Computed values

Zn3Mn2FeSn6N12 in #82 by r²SCAN => calculated band gap 0.00 eV
IrAsTe in #198, temperature: 300 by r2SCAN+rVV10 => lattice thermal conductivity along c at 300 K by the Boltzmann equation in r2SCAN 21.89 W/(m K)
Nb3VO6 in #20 by r2SCAN+U => density 6.15 g/cm³, energy above competing phases 14 meV/atom, states at Fermi level 0.06 per eV per atom
Ba6Gd2Te3O18 in #139 by r²SCAN => density 6.64 g/cm³, energy above competing phases 14 meV/atom, cohesive energy 5.30 eV/atom